Relaxed structures from a DFT study of these cases:
- C on O's site with added H near the interface of amorphous HfO2 on amorphous InGa3Zn2O8
- C on O's site near the interface of amorphous HfO2 on amorphous InGa3Zn2O8

They can include metastable forms and reference structures, such as a clean host or a free molecule. Learned potentials proposed many of the starting structures, and made any amorphous part.

A periodic cell (CGa30HHf40In10O159Zn20, charge -1), relaxed in r2SCAN:
261
Lattice="11 0 0 0 11 0 0 0 25.96" pbc="T T T"
O 6.296 8.418 0.048
Ga 0.833 4.888 0.185
O 0.602 1.351 0.415
Ga 1.822 9.369 0.604
O 4.361 10.964 0.622
O 4.421 5.828 0.656
Zn 4.82 1.874 0.783
O 0.465 8.129 0.882
O 3.468 8.505 0.919
O 10.3 5.86 0.982
In 9.752 2.42 1.099
O 7.794 9.958 1.323
O 1.847 5.569 1.634
Zn 7.333 0.864 1.769
O 7.13 5.769 1.832
Zn 7.116 7.943 1.788
In 9.834 9.81 1.85
O 3.171 2.013 1.97
O 1.055 10.399 1.986
Ga 4.51 9.78 2.101
Ga 1.442 1.296 2.165
O 6.084 2.382 2.223
Zn 2.708 3.853 2.179
Ga 0.581 6.819 2.312
O 0.684 3.081 2.417
O 9.043 7.719 2.354
O 8.888 3.748 2.48
Ga 8.95 5.639 2.534
In 3.551 6.694 2.518
O 9.361 0.907 2.569
Zn 6.026 4.283 2.68
O 5.256 8.044 2.857
O 5.898 10.903 2.95
O 1.851 7.941 3.077
O 4.155 4.734 3.247
Zn 4.507 1.33 3.388
O 3.401 10.41 3.42
O 10.738 5.761 3.602
Ga 1.68 9.732 3.758
Zn 8.208 2.8 3.999
Ga 0.262 4.013 3.977
O 10.29 9.628 3.959
O 1.214 0.82 4.113
O 8.311 6.067 4.342
Ga 6.864 10.659 4.457
In 10.177 0.662 4.62
In 9.197 7.935 4.552
O 6.681 3.762 4.726
Ga 5.656 7.942 4.66
O 7.263 8.9 4.675
O 4.047 2.478 4.831
O 3.056 6.397 4.828
O 8.099 0.984 5.029
O 10.015 3.016 5.016
O 1.745 3.736 5.043
Ga 3.398 4.605 5.076
O 1.527 9.138 5.519
Ga 7.255 5.281 5.569
O 5.921 6.506 5.744
In 2.355 1.649 5.751
O 4.321 8.628 5.77
O 5.908 0.218 5.9
Ga 2.624 7.744 5.936
Zn 5.389 3.015 6.048
O 9.742 7.876 6.559
O 10.605 0.235 6.676
Ga 10.11 3.422 6.84
O 4.172 4.434 6.807
Zn 0.125 9.254 6.815
Ga 4.589 10.211 6.763
Ga 7.402 1.004 6.865
H 0.372 1.468 7.141
O 8.067 4.911 7.19
C 3.177 0.381 7.296
O 10.58 5.108 7.287
O 0.696 2.415 7.355
Zn 5.58 7.435 7.403
O 6.217 2.246 7.581
O 8.929 2.205 7.657
Ga 9.149 6.49 7.658
O 1.96 7.441 7.663
O 5.755 9.315 7.903
O 8.133 10.7 7.981
Zn 0.903 5.882 8.341
O 7.504 7.308 8.333
Ga 9.806 0.417 8.384
Zn 4.525 1.451 8.375
Ga 4.137 4.741 8.698
O 0.347 9.907 8.747
In 7.511 3.492 8.796
O 4.482 6.697 8.832
Ga 7.422 9.156 8.774
Ga 2.245 10.548 8.763
Zn 1.566 2.6 9.079
O 3.512 3.009 9.13
O 10.225 6.832 9.247
Ga 2.8 7.464 9.393
O 5.882 4.632 9.537
O 2.347 5.529 9.62
O 3.337 9.24 9.608
Ga 10.724 8.679 10.044
O 1.933 0.851 10.073
O 8.938 9.234 10.115
O 4.829 0.619 10.178
O 9.837 0.977 10.154
In 6.285 6.608 10.152
O 7.035 2.101 10.273
O 6.391 8.87 10.411
O 8.783 4.174 10.51
O 1.308 7.843 10.62
Ga 4.793 9.859 10.625
O 0.868 3.307 10.687
Ga 9.493 5.878 10.717
Ga 8.19 0.951 11.045
In 3.573 1.98 11.084
Zn 0.486 0.454 11.206
O 8.071 6.851 11.237
Ga 1.775 4.836 11.385
Zn 7.233 3.475 11.696
O 3.47 4.004 11.698
Ga 7.907 8.81 11.667
O 10.93 5.455 11.756
O 5.05 6.715 11.855
O 0.07 9.629 11.884
In 10.246 3.129 12.06
O 7.64 10.677 12.239
O 4.607 9.524 12.395
Ga 4.67 5.084 12.497
Ga 1.139 8.081 12.502
O 8.391 2.067 12.595
O 2.095 6.38 12.832
O 3.054 1.094 12.893
O 0.131 1.323 12.925
O 6.123 4.103 13.03
Zn 5.668 8.085 13.181
O 1.291 3.823 13.318
O 7.566 8.289 13.383
O 10.612 7.51 13.509
Zn 10.382 10.407 13.498
Zn 3.468 10.283 13.639
O 9.686 4.224 13.813
Hf 0.206 5.583 13.876
Hf 1.769 2.096 14.042
O 2.16 8.689 14.034
Hf 7.459 0.801 14.12
O 4.231 5.292 14.341
Zn 8.93 7.587 14.534
Hf 3.157 6.964 14.696
O 5.82 2.021 14.767
O 8.924 10.667 14.783
O 4.91 7.975 14.963
Hf 5.548 3.986 15.098
O 0.426 10.615 15.12
O 6.114 10.605 15.301
O 8.583 2.134 15.359
O 1.636 5.719 15.359
O 3.26 2.652 15.467
O 3.227 10.711 15.51
O 7.196 5.015 15.616
O 10.025 5.968 15.637
O 0.68 2.032 15.761
Hf 9.033 4.134 15.784
Hf 10.03 0.851 16.113
Hf 4.658 0.973 16.137
O 7.958 7.903 16.162
Hf 1.586 9.448 16.181
Hf 6.162 8.85 16.435
O 2.729 7.692 16.611
O 10.997 8.103 16.757
O 10.948 4.056 16.986
Hf 1.896 3.003 17.15
O 5.359 3.973 17.114
Hf 0.637 6.183 17.065
O 10.059 10.392 17.54
O 5.986 1.212 17.644
O 5.479 7.183 17.57
O 8.435 4.275 17.73
Hf 6.821 5.602 17.834
Hf 9.129 8.496 17.762
O 3.515 1.841 17.866
O 9.58 1.833 17.898
O 4.909 9.731 17.892
O 7.456 9.665 17.949
O 2.129 10.127 17.916
O 2.159 4.846 18.006
Hf 3.686 8.083 18.449
O 1.096 1.853 18.605
O 8.225 6.84 18.694
Hf 5.279 2.83 18.845
Hf 10.084 3.645 18.883
O 10.744 5.756 18.891
O 1.666 7.534 19.01
Hf 6.409 10.937 19.241
Hf 10.056 0.422 19.287
Hf 2.664 0.524 19.333
O 6.112 4.74 19.484
O 10.125 8.438 19.565
O 3.847 6.443 19.674
O 6.931 2.091 19.817
Hf 1.781 5.64 19.921
O 4.623 0.948 19.998
O 3.267 9.428 20.1
O 8.35 10.809 20.143
O 0.772 10.797 20.186
O 0.725 3.931 20.349
O 8.881 4.528 20.271
O 4.168 3.454 20.449
O 9.866 2.095 20.477
Hf 9.448 6.509 20.451
Hf 0.962 8.782 20.518
O 6.133 9.759 20.964
O 2.352 1.621 21.166
Hf 4.734 5.338 21.215
Hf 7.608 3.294 21.277
O 0.398 6.799 21.265
O 8.046 7.694 21.336
Hf 0.553 2.329 21.557
O 2.65 5.614 21.744
Hf 8.098 9.634 21.836
Hf 4.361 9.062 21.878
O 10.257 9.488 21.946
Hf 4.197 2.04 22.035
O 6.638 4.921 22.018
O 5.29 7.197 22.033
O 2.261 8.465 22.159
O 6.22 2.167 22.495
O 9.136 5.745 22.495
O 4.209 10.988 22.526
O 8.702 2.847 22.938
O 4.223 4.007 22.92
Hf 7.243 6.682 22.993
Hf 1.617 6.781 23.077
O 0.483 3.501 23.165
O 0.425 0.957 23.264
O 7.231 8.71 23.533
O 8.662 10.8 23.498
Hf 10.658 10.165 23.754
Hf 9.634 4.411 23.906
O 0.319 8.214 23.986
O 4.273 8.942 24.007
O 3.164 1.736 24.056
Hf 7.137 2.199 24.378
O 3.108 6.399 24.358
O 0.301 5.815 24.527
O 5.813 5.984 24.492
Hf 3.908 10.857 24.564
O 6.084 0.339 24.666
Hf 1.264 2.193 24.697
Hf 4.146 4.545 24.819
O 8.469 6.53 24.802
O 1.911 10.31 24.994
O 8.027 3.929 25.084
Hf 7.505 9.989 25.18
O 5.466 3.057 25.341
Hf 10.17 7.377 25.42
Hf 4.633 7.485 25.389
O 10.671 3.514 25.544
O 9.6 9.425 25.481
O 2.338 3.844 25.552
O 8.217 1.282 25.903
Zn 7.127 5.418 25.917

A periodic cell (CGa30HHf40In10O159Zn20, charge -1), relaxed in r2SCAN:
261
Lattice="11 0 0 0 11 0 0 0 25.96" pbc="T T T"
O 6.286 8.381 0.018
Ga 0.843 4.847 0.193
O 0.603 1.325 0.353
O 4.308 0.003 0.644
Ga 1.796 9.341 0.559
O 4.416 5.812 0.671
O 0.531 8.024 0.782
O 3.45 8.477 0.895
Zn 4.81 1.901 0.982
O 10.268 5.818 0.972
In 9.707 2.424 1.074
O 7.696 9.943 1.334
Zn 7.279 0.828 1.72
O 1.816 5.493 1.69
O 7.132 5.781 1.784
Zn 7.089 7.924 1.773
In 9.771 9.812 1.809
O 0.982 10.376 1.912
Ga 4.492 9.737 2.048
Ga 1.388 1.28 2.108
O 3.144 2.027 2.122
O 6.274 2.492 2.223
Ga 0.498 6.768 2.269
O 9.045 7.733 2.316
O 0.566 3.002 2.358
O 9.318 0.869 2.494
Ga 8.905 5.609 2.542
In 3.479 6.742 2.463
O 8.912 3.724 2.555
Zn 2.627 3.855 2.553
Zn 5.932 4.406 2.591
O 5.245 8.036 2.831
O 5.751 10.972 2.977
O 1.703 7.902 3.068
O 4.211 4.859 3.372
O 3.274 10.199 3.358
Zn 4.066 0.958 3.597
O 10.634 5.76 3.594
Ga 1.467 9.668 3.713
Zn 7.793 2.721 3.753
Ga 0.161 3.998 3.888
O 10.312 9.625 3.92
O 1.179 0.766 4.102
O 8.174 6.09 4.297
Ga 6.795 10.68 4.438
In 10.104 0.75 4.53
O 1.945 3.983 4.542
In 9.16 7.929 4.507
Ga 5.625 7.935 4.645
O 7.233 8.927 4.625
H 2.955 2.76 4.766
O 6.505 3.722 4.809
O 3.118 6.719 4.827
O 8.039 1.028 4.945
O 10.143 2.964 5.025
O 3.657 2.108 5.064
Ga 3.397 4.999 5.173
Ga 7.188 5.24 5.557
O 1.537 9.309 5.57
O 5.872 6.512 5.755
O 4.406 8.755 5.784
O 5.889 0.293 5.896
Zn 5.146 2.95 6.04
Ga 2.699 7.991 6.033
In 1.847 0.941 6.164
O 10.667 0.191 6.55
O 9.744 7.846 6.497
Ga 7.423 1.073 6.829
Ga 10.351 3.358 6.825
O 4.08 4.47 6.803
Zn 0.06 9.221 6.841
Ga 4.711 10.231 6.875
O 8.016 4.984 7.179
O 10.602 5.113 7.262
O 0.873 2.475 7.366
Zn 5.711 7.445 7.433
C 3.276 0.243 7.524
O 6.208 2.304 7.53
O 8.99 2.254 7.575
Ga 9.171 6.469 7.626
O 2.035 7.493 7.701
O 5.896 9.321 7.924
O 8.232 10.765 7.917
Ga 9.913 0.606 8.243
Zn 0.936 5.908 8.318
O 7.581 7.344 8.358
Zn 4.588 1.459 8.463
In 7.556 3.538 8.725
Ga 4.168 4.758 8.748
O 0.448 9.895 8.731
O 4.543 6.703 8.827
Ga 7.552 9.211 8.783
Ga 2.337 10.453 8.972
Zn 1.623 2.619 9.074
O 3.592 3.019 9.169
O 10.268 6.848 9.207
Ga 2.864 7.446 9.448
O 5.934 4.652 9.571
O 2.387 5.535 9.616
O 3.43 9.175 9.839
Ga 10.774 8.703 10.021
O 9.9 1.015 10.072
O 9.002 9.262 10.111
O 1.984 0.852 10.153
O 7.112 2.096 10.166
In 6.344 6.644 10.166
O 4.888 0.645 10.279
O 6.475 8.893 10.43
O 8.821 4.199 10.461
O 1.32 7.827 10.624
O 0.929 3.296 10.708
Ga 9.541 5.896 10.681
Ga 4.912 9.888 10.74
Ga 8.258 0.966 10.985
In 3.577 1.992 11.139
Zn 0.471 0.487 11.197
O 8.137 6.871 11.244
Ga 1.806 4.834 11.4
Zn 7.212 3.471 11.597
O 3.511 4.034 11.7
O 10.959 5.454 11.745
Ga 7.981 8.821 11.676
O 5.088 6.762 11.864
O 0.106 9.646 11.879
In 10.246 3.16 12.028
O 7.748 10.694 12.208
O 8.381 2.099 12.541
Ga 4.709 5.121 12.487
Ga 1.166 8.097 12.5
O 4.798 9.629 12.521
O 2.129 6.389 12.833
O 3.049 1.089 12.939
O 0.098 1.346 12.917
O 6.173 4.134 12.982
Zn 5.747 8.086 13.228
O 1.325 3.835 13.319
O 7.641 8.304 13.394
O 10.655 7.521 13.513
Zn 10.389 10.414 13.485
Zn 3.507 10.289 13.67
O 9.721 4.228 13.809
Hf 0.237 5.59 13.869
Hf 1.732 2.09 14.044
O 2.207 8.702 14.023
Hf 7.469 0.811 14.087
O 4.272 5.299 14.337
Zn 8.968 7.569 14.558
O 5.816 2.035 14.717
Hf 3.184 6.965 14.697
O 8.931 10.678 14.767
O 4.936 7.971 14.983
Hf 5.626 4.011 15.055
O 0.453 10.64 15.106
O 8.573 2.144 15.334
O 6.137 10.629 15.315
O 1.657 5.725 15.36
O 3.213 2.624 15.478
O 7.244 5.047 15.588
O 10.045 5.982 15.627
O 3.268 10.692 15.553
O 0.637 2.058 15.76
Hf 9.07 4.135 15.774
Hf 10.018 0.851 16.103
Hf 4.66 1.016 16.119
O 7.955 7.909 16.167
Hf 1.601 9.459 16.174
Hf 6.17 8.873 16.45
O 2.734 7.696 16.609
O 0.005 8.114 16.747
O 10.952 4.074 16.986
Hf 1.887 3.002 17.146
O 5.393 3.945 17.066
Hf 0.657 6.199 17.065
O 10.069 10.394 17.53
O 5.974 1.208 17.642
O 5.476 7.182 17.569
O 8.434 4.275 17.709
Hf 6.827 5.614 17.815
Hf 9.136 8.498 17.757
O 9.562 1.833 17.887
O 3.512 1.858 17.877
O 4.931 9.714 17.949
O 2.133 10.116 17.921
O 2.167 4.846 18.005
O 7.473 9.678 17.952
Hf 3.687 8.079 18.452
O 1.08 1.838 18.594
O 8.227 6.839 18.685
Hf 5.28 2.838 18.83
Hf 10.068 3.646 18.869
O 10.74 5.757 18.881
O 1.658 7.525 18.999
Hf 6.395 10.93 19.244
Hf 10.047 0.421 19.277
Hf 2.659 0.523 19.328
O 6.078 4.76 19.447
O 10.125 8.435 19.561
O 3.836 6.45 19.688
O 6.919 2.092 19.817
Hf 1.774 5.634 19.917
O 4.617 0.941 20.003
O 3.246 9.421 20.11
O 8.345 10.809 20.147
O 8.856 4.52 20.25
O 0.762 10.797 20.18
O 0.712 3.924 20.328
O 4.17 3.448 20.444
Hf 9.448 6.495 20.438
O 9.839 2.096 20.472
Hf 0.963 8.78 20.516
O 6.13 9.746 20.971
O 2.345 1.622 21.153
Hf 4.727 5.324 21.207
Hf 7.623 3.264 21.285
O 0.396 6.789 21.255
O 8.043 7.677 21.324
Hf 0.54 2.321 21.534
O 2.639 5.585 21.744
Hf 8.1 9.616 21.823
Hf 4.35 9.05 21.88
O 10.259 9.489 21.932
Hf 4.191 2.023 22.02
O 6.633 4.896 21.995
O 5.287 7.181 22.041
O 2.256 8.441 22.165
O 6.212 2.144 22.504
O 9.132 5.712 22.468
O 4.197 10.974 22.522
O 4.229 3.985 22.926
O 8.678 2.828 22.964
Hf 7.239 6.656 22.965
O 0.446 3.494 23.137
Hf 1.602 6.754 23.071
O 0.415 0.939 23.228
O 7.24 8.676 23.526
O 8.661 10.761 23.499
Hf 10.653 10.154 23.746
Hf 9.609 4.401 23.915
O 0.266 8.185 23.946
O 3.148 1.722 24.03
O 4.269 8.94 24.01
Hf 7.091 2.18 24.398
O 3.098 6.373 24.354
O 0.298 5.789 24.529
O 5.802 5.945 24.479
Hf 3.898 10.863 24.561
O 6.061 0.302 24.664
Hf 1.246 2.192 24.655
Hf 4.128 4.497 24.827
O 8.47 6.454 24.765
O 1.9 10.273 24.951
O 8.018 3.876 25.129
Hf 7.485 9.962 25.162
Hf 4.626 7.448 25.349
O 5.421 3.005 25.409
Hf 10.158 7.348 25.398
O 10.656 3.496 25.53
O 2.313 3.827 25.496
O 9.586 9.402 25.515
O 8.201 1.228 25.873
Zn 7.118 5.397 25.882

A periodic cell (CGa30HHf40In10O159Zn20, charge +5), relaxed in r2SCAN:
261
Lattice="11 0 0 0 11 0 0 0 25.96" pbc="T T T"
O 8.251 1.375 0.034
Ga 0.897 4.935 0.128
O 5.716 8.971 0.267
O 0.658 1.312 0.408
Ga 1.73 9.385 0.444
O 4.036 0.187 0.61
O 0.542 7.988 0.557
Zn 4.59 2.029 0.71
O 4.401 5.836 0.743
O 10.063 5.851 0.857
O 3.306 8.497 0.963
In 9.801 2.389 1.135
O 7.824 9.823 1.294
Zn 7.078 7.978 1.423
Zn 7.359 0.707 1.589
In 9.893 9.877 1.638
O 1.678 5.622 1.676
O 7.165 5.935 1.688
Ga 4.628 9.807 1.769
Zn 5.524 4.766 1.958
O 1.019 10.32 1.95
Ga 1.456 1.288 2.121
O 3.123 2.207 2.154
O 5.887 2.809 2.228
Ga 0.329 6.951 2.163
O 0.558 3.039 2.364
Ga 8.876 5.582 2.39
Zn 2.508 4.026 2.516
O 9.647 7.934 2.458
O 9.341 0.756 2.6
O 8.948 3.707 2.643
In 3.377 6.961 2.594
O 5.885 0.112 2.757
O 5.32 7.997 2.832
O 1.575 7.886 3.215
Zn 4.642 1.728 3.305
O 3.45 10.141 3.31
O 4.095 5.052 3.383
Zn 7.405 3.006 3.456
O 10.473 5.789 3.574
Ga 10.944 4.027 3.791
Ga 1.509 9.686 3.762
O 1.185 0.8 4.01
Ga 6.9 10.421 4.132
O 7.938 6.146 4.199
Ga 6.422 7.391 4.156
O 7.612 8.787 4.328
In 9.537 7.788 4.521
O 1.863 4.099 4.559
O 10.745 9.582 4.593
In 10.014 0.66 4.672
O 6.484 3.554 4.998
Ga 3.893 10.591 5.03
O 7.885 0.672 5.096
O 10.368 2.817 5.066
O 3.179 6.909 5.079
O 3.879 1.516 5.153
Ga 3.397 5.128 5.158
In 1.858 2.178 5.407
O 5.649 10.419 5.547
Ga 7.123 5.134 5.578
O 5.816 6.478 5.636
O 2.338 9.705 5.651
Zn 5.082 2.832 6.164
Ga 2.697 8.014 6.369
O 9.741 7.85 6.566
O 10.536 0.289 6.738
Ga 6.846 0.403 6.681
O 3.979 4.322 6.724
Ga 10.421 3.365 6.837
Zn 10.932 9.411 6.751
O 10.595 5.151 7.043
O 1.126 2.719 7.225
O 7.963 5.03 7.19
O 4.29 8.778 7.229
Zn 5.613 7.264 7.332
O 6.243 1.966 7.418
Ga 9.181 6.42 7.573
O 9.167 2.432 7.761
O 1.932 7.319 7.844
C 4.139 9.883 7.926
O 7.975 10.609 7.953
Ga 9.572 0.69 8.22
O 7.372 7.427 8.22
O 5.151 10.564 8.155
Zn 0.903 5.694 8.267
In 7.578 3.431 8.619
Ga 4.102 4.516 8.709
O 0.637 9.543 8.653
O 4.479 6.498 8.77
Ga 7.72 9.078 8.925
Zn 1.714 2.433 8.954
O 3.702 2.715 9.048
Ga 2.415 10.096 9.003
Zn 5.289 1.527 9.125
O 10.189 6.642 9.184
O 5.925 4.469 9.403
Ga 2.804 7.117 9.544
O 2.349 5.231 9.555
O 1.952 0.608 9.871
Ga 10.889 8.466 9.969
O 9.719 0.718 10.055
O 7.017 1.966 10.074
In 6.207 6.47 10.072
O 3.402 8.825 10.072
O 9.114 9.008 10.186
O 8.82 3.955 10.411
O 6.539 8.857 10.392
Ga 9.549 5.633 10.63
O 4.71 0.572 10.675
O 1.151 2.933 10.723
O 1.265 7.468 10.679
Zn 0.432 0.297 11.015
Ga 8.162 0.909 11.04
H 3.643 8.916 11.048
O 8.043 6.547 11.089
In 3.205 1.87 11.215
Ga 5.608 10.208 11.375
Ga 1.812 4.598 11.454
Zn 7.248 3.443 11.565
O 3.558 3.907 11.631
Ga 8.087 8.344 11.607
O 10.944 5.114 11.685
O 5.07 6.574 11.806
O 0.184 9.486 11.852
In 10.263 3.012 12.09
O 7.196 10.778 12.185
O 4.514 9.22 12.402
O 8.35 2.015 12.518
Ga 4.7 4.957 12.525
Ga 1.098 7.9 12.532
O 0.013 1.157 12.719
O 2.098 6.192 12.864
O 2.849 0.822 12.96
O 6.251 4.086 12.975
Zn 5.715 7.835 13.216
O 1.277 3.585 13.281
O 10.51 7.244 13.326
O 7.623 8.181 13.306
Zn 10.432 10.353 13.441
Zn 3.427 10.085 13.674
O 9.692 4.095 13.878
Hf 0.24 5.39 13.885
Hf 1.536 1.786 14.121
O 2.074 8.53 14.061
Hf 7.332 0.832 14.15
O 4.314 5.186 14.365
Zn 8.94 7.359 14.551
O 8.934 10.724 14.626
Hf 3.148 6.838 14.735
O 5.653 2.023 14.752
O 4.904 7.873 14.948
O 0.575 10.866 15.034
Hf 5.791 4.01 15.056
O 6.076 10.597 15.234
O 8.357 2.141 15.394
O 1.657 5.548 15.386
O 2.944 2.331 15.514
O 3.296 10.487 15.543
O 7.37 5.063 15.638
O 10.085 5.903 15.625
O 0.27 2.296 15.682
Hf 9.163 4.035 15.903
Hf 9.907 0.886 16.07
Hf 4.539 0.952 16.146
O 7.926 7.936 16.069
Hf 1.539 9.464 16.166
Hf 6.124 8.869 16.402
O 2.645 7.638 16.599
O 10.963 8.117 16.62
O 5.405 4.024 17.041
Hf 1.786 3.018 17.14
O 10.942 4.117 17.14
Hf 0.693 6.223 17.056
O 10.154 10.43 17.449
O 5.943 1.253 17.591
O 5.454 7.221 17.553
Hf 9.119 8.585 17.617
O 8.43 4.334 17.837
Hf 6.794 5.639 17.776
O 7.479 9.768 17.806
O 3.489 1.912 17.893
O 9.506 1.886 17.866
O 4.911 9.769 17.878
O 2.143 10.082 17.899
O 2.182 4.845 18.01
Hf 3.652 8.116 18.418
O 1.031 1.778 18.526
O 8.21 6.947 18.594
Hf 5.275 2.866 18.786
O 10.752 5.799 18.868
Hf 10.031 3.695 18.973
O 1.628 7.551 18.982
Hf 10.068 0.465 19.224
Hf 6.399 10.963 19.172
Hf 2.671 0.532 19.302
O 10.117 8.527 19.44
O 6.099 4.799 19.451
O 3.812 6.474 19.638
O 6.92 2.156 19.806
Hf 1.761 5.656 19.897
O 4.641 0.963 19.983
O 3.245 9.46 20.076
O 8.339 10.831 20.072
Hf 9.448 6.673 20.211
O 0.779 10.844 20.153
O 0.74 3.919 20.302
O 4.173 3.465 20.412
O 9.843 2.119 20.469
O 8.974 4.679 20.544
Hf 0.95 8.836 20.487
O 6.138 9.706 20.844
O 2.374 1.618 21.132
Hf 4.707 5.339 21.118
Hf 7.583 3.316 21.293
O 0.317 6.823 21.252
O 8.166 7.643 21.445
Hf 0.573 2.322 21.52
O 2.627 5.637 21.722
Hf 4.348 9.101 21.814
O 10.239 9.574 21.817
Hf 8.097 9.663 21.752
Hf 4.219 2.041 21.971
O 6.643 4.989 22.007
O 5.207 7.205 21.963
O 2.23 8.494 22.117
O 4.309 0.005 22.502
O 6.23 2.222 22.544
O 4.229 4.033 22.876
Hf 7.011 6.791 22.92
O 8.667 2.885 22.979
Hf 1.567 6.81 23.02
O 0.526 3.49 23.14
O 0.424 0.993 23.218
O 6.972 8.804 23.414
O 8.629 10.731 23.455
O 8.879 6.12 23.712
Hf 10.695 10.18 23.658
O 0.179 8.196 23.807
O 3.206 1.735 24.012
Hf 9.714 4.298 23.98
O 4.176 8.92 23.957
Hf 7.098 2.251 24.439
O 3.058 6.415 24.396
O 0.335 5.798 24.512
Hf 3.956 10.861 24.515
O 5.802 6.14 24.553
Hf 1.312 2.158 24.663
Hf 4.098 4.577 24.732
O 6.125 0.367 24.789
O 1.876 10.33 24.853
Hf 7.54 9.846 25.082
O 8.079 3.954 25.21
Hf 10.016 7.373 25.238
O 5.445 3.146 25.365
Hf 4.482 7.534 25.391
O 9.73 9.612 25.441
O 2.365 3.836 25.505
O 10.729 3.489 25.566
O 8.024 7.651 25.616
Zn 7.37 5.658 25.697
